Calculations on La2Rh4CuBi3 (No. 115) with PBEsol (remark: without LO-TO splitting) yield a highest-frequency Γ mode without LO–TO splitting of 209 cm^-1.

Calculations on La4ZnNi3O10 (No. 2) with PET-OMat-S (machine-learned potential) (remark: without LO-TO splitting) yield a highest-frequency Γ mode without LO–TO splitting of 628 cm^-1.